Simulation summary

With r2SCAN+rVV10, we obtain for the reaction NH3(g) → NH2* + H* (dissociative adsorption) at two top atoms that surface each other across a trough (bare Si and bare Si) on hydrogen-passivated silicon (110) surface outside the reaction site (1.25 nm² surface cell) (remark: this method missed its lab check on barriers) an activation barrier relative to the adsorbed state of 0.18 eV, a transition-state energy relative to the separated reactants of -1.43 eV and a ΔE‡_rev of 1.05 eV.
Calculations on the reaction GeCl4 → GeCl3* + Cl* on dried a-SiO2 substrate with strained Si exposed at the surface and free OH at 1.4 groups/nm² (1.45 nm² supercell) with rev-vdW-DF2//r2SCAN+rVV10 (remark: r2SCAN+rVV10 missed its lab check on barriers; one patch of a glass that a learned potential made; the slab has a lower form) yield an activation energy from the adsorbed state of 0.50 eV and a transition-state energy relative to the separated reactants of 0.01 eV.